Computed values

Si_B–Vac_B in zincblende boron nitride (ground-state configuration in each charge state) was studied in HSE (remark: not checked against measurements), where its ΔE^f (q = -1, EF = Ev, hydrostatic, ΔV/V0 = -1.5%) equals 306 meV, its ΔE^f (q = -1, EF = Ev, hydrostatic, ΔV/V0 = +1.5%) equals -310 meV, its formation energy shift for q = -1 at EF = EV under -2% in-plane biaxial strain on (001), energetically preferred orientation equals 368 meV, its formation energy shift for q = -1 at EF = EV under +2% in-plane biaxial strain on (001), energetically preferred orientation equals -923 meV, its strain-induced shift in formation energy for the lowest-energy defect orientation, uniaxial stress along [110], -1% strain, q = -1, EF = E_VBM equals 12 meV and its strain-induced shift in formation energy for the lowest-energy defect orientation, uniaxial stress along [110], +1% strain, q = -1, EF = E_VBM equals -248 meV.

Within rev-vdW-DF2//r2SCAN+rVV10, the ligand transfer F* + SiCl(CH3)3 → Cl* + SiF(CH3)3, which hands Cl to a top Li atom (originally bonded to 5 F) on LiF(100) slab (1.18 nm² supercell) (remark: not checked against measurements; the product has a lower form) is found to have an energy change of reaction, separated reactants to products after desorption of 1.46 eV and a ΔE_des of the gaseous product of 0.95 eV.

Within transition-state theory on RPBE//r2SCAN+rVV10, the reaction NH3(g) + CH3* → NH2* + CH4(g) (exchange with a surface group; the molecule's H atom bonds to the surface group's C atom, and the rest of the molecule stays on the surface) at a surface Ga atom on otherwise clean GaN(10-10), strained by +1.5% in its plane (a neighbouring N bears H, 1.35 nm² cell) (remark: not checked against measurements) is found to have a log10 of the gas-surface reaction rate in s⁻¹ per free site at a reactant gas pressure of 1 Torr and 700 °C of -1.4, a log10 of the gas-surface reaction rate in s⁻¹ per free site at a reactant gas pressure of 1 Torr and 900 °C of -0.7, a log10 of the gas-surface reaction rate in s⁻¹ per free site at a reactant gas pressure of 1 Torr and 1100 °C of -0.3, a log10 k (s⁻¹) for barrier crossing from the adsorbed state, 700 °C of 5.5, a log10 k (s⁻¹) for barrier crossing from the adsorbed state, 900 °C of 6.8 and a log10 k (s⁻¹) for barrier crossing from the adsorbed state, 1100 °C of 7.7.

Pt on C's site in C (Fd-3m) (charge -1, spin 3/2, about Td symmetry, nucleus: Pt with 4 C at 1.88 Å, part of the defect and with the most spin) was studied in r2SCAN on HSE06 geometries, where its spin-up minus spin-down electron count in the atom's Voronoi cell equals 0.852 electrons.

a Si DB (N_3 back-bonds) with added F, Si3N4 on polar Al0.25Ga0.75N, near-interface (1.0 Å inside the a-Si3N4 layer, measured from interface 2 with the N-face (000-1) of Al0.25Ga0.75N) was studied in HISS (remark: one site in one model; a metastable level in HSE06; a lower structure may be missing; the carrier is trapped on other atoms nearby; the same calculation in HSE06 missed its lab check), where its +1/0 CTL relative to the Al0.25Ga0.75N VBM equals 1.12 eV.

Within HSE06 on r2SCAN geometries, a Zn atom (bonded to 4 O; 2.95 Å from the defect) at interstitial H (charge -1; as a hydroxyl; nearest metals In at 2.3 Å, Zn at 2.5 Å, In at 2.5 Å, In at 2.7 Å and Zn at 3.0 Å) in a-InGaZnO (In:Ga:Zn = 5:1:3) (remark: such values missed their lab check; a learned potential made the glass; metals trap two of the electrons, and in HSE06 such forms are almost never as stable as charge +1; includes a lasting rearrangement of the glass) is found to have a C_Q(⁶⁷Zn) of -18.5 MHz.

Within GGA-PBEsol, the band of the O-H stretch of hydrogen-bonded OH bonded to Si (one mode per cell) at the reacting site before the step O-H* + O-HfI3* → (O)2HfI2* + HI (earlier: HfI4 binds at O-H and loses I as HI) on a-SiO2 (4.1 OH/nm²) (1.5 nm² surface cell) (remark: such values missed their lab check in r2SCAN+rVV10; one small patch, and a learned potential made the glass) is found to have a harmonic wavenumber of 3326 cm-1.

Within harmonic transition-state theory on RPBE//rev-vdW-DF2, the reaction CH3NH* → CH2NH* + H* on Al/Cu-terminated θ-CuAl2(101) is found to have a log10 of the forward rate coefficient in s⁻¹ at 200 °C of -1.0, a log10 of the forward rate coefficient in s⁻¹ at 300 °C of 1.4, a log10 of the forward rate coefficient in s⁻¹ at 400 °C of 3.1 and a log10 of the reverse reaction rate per site in s⁻¹ at unit coverages and 300 °C of 7.2.

Interstitial He at the dislocation whose line lies at 60° to its 1/2⟨110⟩ Burgers vector in copper (Cu) (Fm-3m, #225) (b = 1/2⟨110⟩, ξ ∥ ⟨110⟩, (111) glide plane, defect repeated periodically every 7.6 Å along the line) was studied in GGA-PBEsol, where its distance between He and its closest neighboring atom in the bulk equals 1.80 Å and its Löwdin atomic charge on He (bulk) equals 0.08 e.

the gas-phase dissociation Mg(NH2)(NHtBu) → Mg(NH2) + NHtBu was studied in CCSD(T)//ωB97X-D3(BJ) (remark: not checked against measurements), where its BDE(0 K) equals 3.42 eV.

gaseous OsF6 (name: osmium hexafluoride) was studied in G0W0@ωB97X-D3(BJ)//ωB97X-D3(BJ) (remark: not checked against measurements), where its electron binding energy of occupied level 1, numbered downward from the highest with degenerate levels taken together equals 12.5 eV, its electron binding energy of occupied level 2, numbered downward from the highest with degenerate levels taken together equals 15.2 eV, its electron binding energy of occupied level 3, numbered downward from the highest with degenerate levels taken together equals 15.8 eV, its electron binding energy of occupied level 4, numbered downward from the highest with degenerate levels taken together equals 16.1 eV, its electron binding energy of occupied level 5, numbered downward from the highest with degenerate levels taken together equals 16.4 eV and its electron binding energy of occupied level 6, numbered downward from the highest with degenerate levels taken together equals 17.2 eV.

Within ωB97M-V/C-PCM//B3LYP-D4, the aqueous cleavage of the Si-O bond of Si(OH)3-OSO2OH (a cluster model of SiO2 in sulfuric acid) by OH⁻ with N(CH3)4⁺ (with 3 extra waters treated explicitly, 1 mol L⁻¹ preassembled etchant, via an associative path other than the lowest path identified) (remark: this method missed its lab check) is found to have a free energy of activation ΔG_act (25 °C, max. rise from reactants or any prior minimum) of 59.1 kJ mol⁻¹.

the transition state of the gas-phase abstraction Al(CH3CH(CH3)O)(CH3)2 + CF3 → Al(CH3C(CH3)O)(CH3)2 + CHF3 (doublet reaction channel) was studied in ωB97X-D3(BJ), where its imag. freq. (abs. value) equals 494 cm-1, its bond length d_Al–F of the additional bond between the two reacting species equals 2.35 Å, its Mayer bond order (MBO) of the additional Al–F bond linking the reactants equals 0.14, its Hirshfeld charge of the first reactant fragment equals -0.05 e and its sum of atomic spin populations over the first reactant equals 0.36.

the reaction Rh(MeCp)(chd)* + O* → Rh(cyclo[C(CH2)CHCHCHCH])(chd)* + OH* on Rh(100) (chd: 1,3-cyclohexadiene) was studied in optB88-vdW//rev-vdW-DF2 (remark: the same calculation in rev-vdW-DF2 missed its lab check; an adsorbed state has a lower form, perhaps behind a barrier), where its Ea relative to separately adsorbed reactants equals 0.80 eV.

OH⁻ attack on GeH(SiH3)(OH)–H (molecular model of SiGe) in water with rupture of the Ge–H bond (associative attack at 1 molar etchant, with 3 more water molecules included explicitly) was studied in ωB97M-V/SMD//B3LYP-D4 (remark: this method missed its lab check; rough, as its top isn't a saddle; ωB97M-V's barriers for Ge and SiGe are far above those from measured etch rates), where its gas-phase electronic contribution to ΔG‡ at 25 °C equals 5.6 kJ mol⁻¹.

Tc_Ti in tetragonal strontium titanium oxide (I4/mcm, #140) (charge +2, spin 1/2, about C1 symmetry, nucleus: O with 1 Tc at 1.82 Å, 1 Ti at 2.21 Å and 2 Sr at 2.73 Å, 1.82 Å from the atom with the most spin) was studied in DD-PBE0 on HSE06 geometries (remark: some of the distortion may be the host's own), where its Fermi contact hyperfine coupling a_iso of ¹⁷O equals 2.11 MHz, its anisotropic part b of the ¹⁷O hyperfine interaction (A∥ = a_iso + 2b) equals -2.12 MHz, its ¹⁷O quadrupolar coupling constant CQ equals -0.91 MHz and its spin-up minus spin-down electron count in the atom's Voronoi cell equals -0.027 electrons.

A Zn atom (neighbours O at 1.97, 1.99 and 2.03 Å; H at 1.59 Å; nearest metal Zn at 2.75 Å; 1.59 Å from the defect) at an O vacancy with one H 3.9 Å away (charge -1; as H on metal; the missing O was bonded to 1 In and 3 Zn; the metals nearest to the vacant site are Zn at 1.5 Å, Zn at 1.7 Å, Zn at 1.8 Å, Zn at 2.6 Å and Zn at 2.9 Å) in amorphous indium zinc oxide with an atomic In:Zn ratio of 1:3 was studied in r2SCAN ΔSCF (remark: not checked against measurements; a learned potential made the glass; metals trap two of the electrons, and in HSE06 such forms are almost never as stable as charge +1; without the cell's charged background, about 0.2 eV higher per unit of positive charge), where its Zn 2p chemical shift in binding energy, referenced to the average of all Zn sites in the defect-free film equals -0.11 eV.

Zr in place of one Si atom in the top plane of the Ni/Si-terminated NiSi(010) surface (axes b < a < c) was studied in RPBE on rescaled rev-vdW-DF2 geometries (remark: the same calculation in rev-vdW-DF2 missed its lab check on pure metals), where its ΔE_sub (Zr from Zr(s), Si to Si(s)) equals -0.32 eV and its E_seg (vs. equivalent site 5.0 Å deep, negative when this site is preferred) equals -1.23 eV.

Within r2SCAN ΔSCF, an O atom (bonded to 1 Hf at 2.10 Å, 2 Zr at 2.14 to 2.22 Å and 1 Y at 2.26 Å; bonded to the added Y; 3.6 Å into the orthorhombic Hf0.5Zr0.5O2 from the electrode's outer plane that the polarization points towards) at Y on Hf's site (2.9 Å into the orthorhombic Hf0.5Zr0.5O2 from the electrode's outer plane that the polarization points towards) in a stack of o-Hf0.5Zr0.5O2 layer with TiN(111) contacts on both sides and a surplus of 5.6 O atoms per nm² (remark: atoms' shifts narrowly missed their lab check; one small model of the interface; the oxide has a head-to-head domain wall; the oxide's binding energies are probably too high) is found to have a Fermi-level-referenced O 1s binding energy (calibrated with one measured line) of 531.95 eV.

Si on C's site next to interstitial F in 4H-SiC (P63mc) (on the quasi-cubic site of C, net spin 0 μB at charge +3 and 1 μB at charge +2) was studied in HSE (remark: one charge is never the lowest (negative U); such values missed their lab check), where its Franck–Condon energy EFC in final charge state +3, from the ground-state geometry of initial charge state +2 equals 1.55 eV, its dimensionless Huang–Rhys coupling constant S for the defect relaxing in charge state +3 from its charge +2 geometry equals 32, its effective phonon frequency ħΩ for charge state +3 in the +3/+2 configuration coordinate diagram equals 46 meV and its effective phonon frequency ħΩ for charge state +2 in the +3/+2 configuration coordinate diagram equals 38 meV.

Within HSE06 ΔSCF on r2SCAN geometries, an O atom (of a hydroxyl; neighbours Ga at 1.84 Å (which has 4 O), Zn at 2.00 Å (4 O); H at 0.973 Å; 0.97 Å from the defect) at interstitial H (charge +1; as a hydroxyl; nearest metals Ga at 2.5 Å, Zn at 2.6 Å, Ga at 3.2 Å, Zn at 3.3 Å and Ga at 3.3 Å) in amorphous Ga-Zn oxide (Ga:Zn = 2:1) (remark: a learned potential made the glass; includes a lasting rearrangement of the glass; without the cell's charged background, about 0.2 eV higher per unit of positive charge) is found to have an O 1s chemical shift in binding energy, referenced to the average of all O sites in the defect-free film of 1.52 eV.

Within B3LYP-D4/C-PCM with no outer waters, [Sr(C5H7O2)(OH)(H2O)5] in water (distorted dodecahedral, singlet, ligand bound by 2 carbonyl O; ligand, in any protonation state: acetylacetonate) is found to have a shortest bond length from Sr to the ligand's carbonyl O of 2.494 Å, a longest bond length from Sr to the ligand's carbonyl O of 2.550 Å, a Sr–OOH distance of 2.525 Å, a shortest strontium–water bond length of 2.618 Å and a maximum Sr–O distance to coordinated water of 2.825 Å.

a Si dangling bond (backed by two Si and one O) with added H near the interface of SiO2 on Si0.75Ge0.25(001) strained to Si (Si0.75Ge0.25 side of interface 2, d = 0.8 Å) was studied in HISS (remark: one site in one model; a lower structure may be missing; the same calculation in HSE06 missed its lab check), where its passivation reaction energy Er (products minus reactants) using H2 molecules as the reference, with the Fermi level halfway between the Si0.75Ge0.25 band edges equals -1.13 eV.

Within r2SCAN ΔSCF on r2SCAN+rVV10 geometries, a surface O atom (bonded to 2 Zn, and to In of the adsorbate; 0.1 Å above the adsorbate-free surface's top heavy atom) beside the adsorbed product of the step O-InMe(dmp)* + H2O → O-In(OH)(dmp)* + CH4 (earlier: InMe2(dmp) binds at O-H and loses Me as CH4; dmp = 3-dimethylaminopropyl) on hydroxyl-covered wurtzite-type ZnO(0001) bearing 5.6 bridge-bonded OH groups per square nanometer (coverage 0.92 × 10¹⁴ cm⁻²) (remark: its lab check passed, but had no case like this; the slab has an unscreened polarization field; the slab's own field lowers the top's lines by roughly 0.2 eV against the substrate's; the product may have lower forms) is found to have an EB(O 1s) (adsorbate-free surface E_vac = 0, calibrated to one experimental line) of 532.39 eV, an O 1s core-level shift with respect to the substrate line of -0.88 eV and an O 1s initial-state shift vs. the substrate line of -0.71 eV.

Within rev-vdW-DF2 on r2SCAN+rVV10 geometries, the reaction Ge-Ge + NH3 → Ge-NH2 + H-Ge of one molecule with one Ge-Ge bond in GeSe glass (at one 2.5 Å bond picked for a low transition state, with the attacked Ge bonded to 4 Ge, and the leaving Ge to 3 Se and 1 Ge at angles of 92°, 93° and 148° to the bond) (remark: the same calculation in r2SCAN+rVV10 missed its lab check on reaction energies; a learned potential made the glass; other bonds change too) is found to have an energy of reaction from the separated gas molecule and glass, negative when energetically favored of 0.56 eV.

An O atom (neighbours Zn at 2.06 Å (which has 4 O), In at 2.14 Å (6 O), In at 2.20 Å (5 O), In at 2.22 Å (5 O); 2.68 Å from the defect) at an O vacancy (charge +2; the missing O was bonded to 2 In and 2 Zn; nearest metals Zn at 2.2 Å, In at 2.5 Å, Zn at 2.6 Å, In at 2.7 Å and Zn at 3.6 Å) in amorphous In-Ga-Zn oxide (In:Ga:Zn = 3:1:1) was studied in r2SCAN with a full core hole (remark: such values missed their lab check; a learned potential made the glass), where its E_onset(with defect) − E_onset(without defect) for the same atom's O K-edge absorption equals -0.24 eV and its shift in the center of gravity of the O K-edge absorption relative to the same atom without the defect equals -0.13 eV.

W_Hf–Vac_Hf in monoclinic hafnium dioxide (P2_1/c, #14) (charge -1, spin 1/2, about C1 symmetry, nucleus: O with 4 Hf at 2.12 to 2.25 Å, 2.74 Å from the atom with the most spin) was studied in r2SCAN on HSE06 geometries (remark: this charge is never the stable one), where its ¹⁷O quadrupolar coupling constant CQ equals -0.60 MHz and its spin-up minus spin-down electron count in the atom's Voronoi cell equals 0.019 electrons.

rock salt GaN with P on 4.17% of the anion sites (Ga48P2N46 cell at its equilibrium lattice parameters) was studied in LDA (remark: the same calculation in r2SCAN+rVV10 missed its lab check), where its energy relative to the wurtzite phase equals 896.7 meV per formula unit.

the reaction Si2H6* → 2 SiH3* on Co/Si-terminated CoSi(100) precovered with 1.9 (Cp) per nm² (supercell area of 1.56 nm²) was studied in RPBE//rev-vdW-DF2 (remark: not checked against measurements; it may split as it lands), where its reaction energy relative to isolated adsorbed species, without coadsorbate interactions equals -0.27 eV.

Within HSE06 on r2SCAN geometries, a Ga atom (bonded to 6 O; 3.41 Å from the defect) at an O vacancy holding two H (charge 0; as two H on metals; the missing O was bonded to 3 Ga; nearest metals Ga at 1.7 Å, Ga at 1.9 Å, Ga at 2.3 Å, Ga at 3.3 Å and Ga at 3.4 Å) in amorphous Ga-Zn oxide (Ga:Zn = 5:1) (remark: such values missed their lab check; a learned potential made the glass) is found to have a C_Q (e²qQ/h) of ⁷¹Ga of 27.1 MHz.

The reaction P-O + H2S → P-SH + H-O of one molecule with one P-O bond in BPSG with an atomic ratio B:P:Si = 3:2:14 (modeled as Si28B6P4O75) (single P–O bond (1.57 Å) chosen for low TS and product energies, attacked P with 4 O neighbours, leaving O with 1 P and 1 Si neighbours at an angle of 151° to the bond) was studied in r2SCAN+rVV10 (remark: the glass is a bond-switching model), where its zero-point shift in the energy of the molecular precursor state at the bond (free gas and empty glass as reference) equals 0.07 eV and its ZPE correction to ΔE_rxn (relative to the separated gas molecule and glass) equals 0.15 eV.

Within LDA, polar orthorhombic (Pca21) ZrO2 with La on 6.25% of the cation sites and Nb on 6.25% of the cation sites ((001) film at -2% biaxial strain, one quasi-random Zr28La2Nb2O64 cell, uniform polarization reversal with oxygen crossing the cation planes, through Pbcm) (remark: not checked against measurements) is found to have a polarisation switching barrier of 106.4 meV per formula unit, an energy difference between the reversed and initial states at fixed dopant positions of 0.9 meV per formula unit and a Ps along c (ΔP/2) of 68.0 μC/cm².